Computed values

Within HSE06+D3(BJ), C₆H₁₅Cl₃CuN₂O (No. 33) (at 0.5 GPa) is found to have a calculated VBM–CBM gap of 3.3 eV. ordered In₀.₄Ga₀.₆As₀.₄Sb₀.₆ (No. 160) (+0.8% biaxial strain in the (0001) plane) was studied in PET-OMAD-S+D3(BJ) (machine-learned potential), where its average volume per atom equals 28 A^3/atom. Within LDA, Y₂BaSe₃ (No. 164) (P3m1 order with 17% unlike pairs) (remark: doubtful: it includes the strain energy of another functional's geometry) is found to have an enthalpy of formation of -2.0 eV/atom. Cs5AuO2Te (P4/mmm) was studied in SCAN+rVV10, where its median energy of optical excitations equals 6.026 eV. Ni₇Rh (No. 225) was studied in HSE, where its magnetic moment equals 0.9 μB per atom. IrFeYSi₂ (No. 119) (+2% biaxial strain in the (001) plane) was studied in MACE-MPA-0 (machine-learned potential), where its average volume per atom equals 16 A^3/atom. BiIn₂Se (No. 74) was studied in GGA-PBEsol, where its DOS within ~0.4 eV of EF equals 0.440 states/eV per atom, its polycrystalline shear modulus in the Voigt-Reuss-Hill approximation equals 16.84 GPa, its isotropic Young's modulus in the Voigt–Reuss–Hill (VRH) scheme equals 45.68 GPa, its largest normal-mode wavenumber at the simulation cell's Brillouin-zone center equals 138.8 1/cm, its VRH Poisson's ratio equals 0.357 and its polycrystalline longitudinal elastic wave velocity vl equals 3.094 km s⁻¹. Within optPBE-vdW, MgSc2Ge2 (P4/mbm) is found to have an enthalpy of formation of -0.7 eV/atom. Si₃Se₄ (No. 12) was studied in GGA-PBEsol, where its DOS within ~0.2 eV of EF equals 0.297 states/eV per atom. CsCN (No. 160) was studied in LDA, where its calculated minimum direct energy gap equals 5.081 eV. Within TASK, MnRbCs₂O₄ (No. 44) (spins parallel) is found to have a magnetic moment of 0.2 μB per atom. Within HSE06+D3, C₁₆H₈N₂ (No. 2) (at 1 GPa) is found to have a calculated minimum direct energy gap of 2.135 eV.